Calculations on tetragonal Nb4 W5 (space group I4/mmm) with r2SCAN yield an E_surf for the lowest-energy termination of the most easily formed face of 2.32 J/m^2 and a work function of the most stable termination of the lowest-energy surface of 4.64 eV.

Calculations on tetragonal Al1 Ga1 P2 (space group P4̄m2) with r2SCAN yield a V/N of 20.4 Å^3/atom.

With r2SCAN, we obtain for a (101̄1) slab of rhombohedral O6 Rb1 W2 (space group R3m) a surface energy γ of 0.67 J/m^2.

Calculations on a (110) slab of tetragonal Os1 Ta8 (space group I4/mmm) with r2SCAN (remark: on the Ta2Os side of (110), with the saddle 0.25 eV below the gas) yield a kinetic barrier to dissociative adsorption of H₂ gas with the r2SCAN meta-GGA of 0 eV.

With r2SCAN, we obtain for orthorhombic P1 Pd3 Tl2 (space group Cmcm) a V/N of 18.8 Å^3/atom.

Calculations on tetragonal Fe7 Ni3 (space group P4/mmm) with r2SCAN yield a mean specific surface energy of the Wulff polyhedron of 2.48 J/m^2, a Wulff area ratio A_{hkl}/A_total for the dominant form of 35 %, a flatness of the crystal's equilibrium form of 1, an elongation of the equilibrium crystal shape of 1.036, an ECS sphericity of 0.96 and a formation energy at a particle size of 5 nm of 0.184 eV atom⁻¹.

Calculations on CsK2Sb (space group Fm-3m) with r2SCAN yield an optical dielectric constant calculated with r2SCAN of 6.10.

Calculations on triclinic Ge2 Te3 (space group P1) with r2SCAN yield a shear modulus μ of 6 GPa and a modulus of elasticity in tension of 14 GPa.

With r²SCAN with independent particles and HSE06's gap, at 589 nm, we obtain for orthorhombic Y2TiO5 (space group Pnma) (gap: HSE06, wavelength: 589, thickness: 500) a refractive index n at 589 nm (below the direct band gap) of 2.00 and an optical birefringence at λ = 589 nm (provided ħω is below the direct bandgap) of 0.016.

Calculations on monoclinic As1 Sb2 Se2 (space group C2/m) with r²SCAN+rVV10 yield a shear modulus μ of 8 GPa and a modulus of elasticity in tension of 19 GPa.

With the study of doping limits (r²SCAN, against HSE06's band edges), we obtain for monoclinic C4 Na2 O8 Sn1 (space group C2/c) an E_C − E_F at the n-type doping limit of 2.06 eV.

With r²SCAN+U+rVV10, we obtain for GdFeO3-type YVO₃ an E_f of -3.30 eV atom⁻¹.

With r²SCAN+rVV10, we obtain for Ta5Re (space group P4/mmm) a bulk modulus B_0 of 234 GPa.

Calculations on tetragonal Ni8 Si1 (space group I4/mmm) with r2SCAN yield an average energy of a set of vacancies of 1.36 eV.

With HSE06, we obtain for gamma-BaAlF₅ a calculated bandgap energy of 9.79 eV.

Calculations on the (150) surface of Zr3GaC (space group Cmcm) with r2SCAN yield an E_vac − E_F of 3.50 eV.

Calculations on rhombohedral Mg1 N2 Zr1 (space group R3̄m) with r2SCAN yield a calculated min. direct gap of 2.48 eV.

Calculations on monoclinic Cd1 Cu2 Ge1 S2 Te2 (space group C2) with the study of doping limits (r²SCAN, against HSE06's band edges) yield an E_C − E_F at the n-type doping limit of 0.41 eV, a p-type doping limit above the VBM of 0.01 eV and a larger of the n-type and p-type doping limits of 0.41 eV.

With r²SCAN+rVV10, we obtain for a (511) slab of monoclinic As1 In3 Te3 (space group Cm) a surface energy γ of 0.51 J/m^2.

With r²SCAN+U, we obtain for orthorhombic Mn1 O3 Te1 (space group Pnma) a calculated bandgap energy of 3.14 eV.

With r2SCAN, we obtain for rhombohedral Fe1 O6 Pd1 Sr2 (space group R3̄) a density of 6.13 g/cm^3, an energy relative to competing phases of 39 meV per atom, an E_coh per atom of 4.86 eV atom⁻¹ and a density of states at the Fermi level of 0.17 per eV per atom.

Calculations on TlV2SbO8 (space group Pnma) with HSE06 yield a calculated bandgap energy of 4.36 eV.

With r2SCAN, we obtain for a neutral Ti vacancy in Ti2GeSi (space group P21/m) (Ti-rich) a formation enthalpy of 2.76 eV.

Calculations on monoclinic Ag2 Se3 Ti1 (space group C2/m) with r2SCAN yield a bulk modulus B_0 of 43 GPa.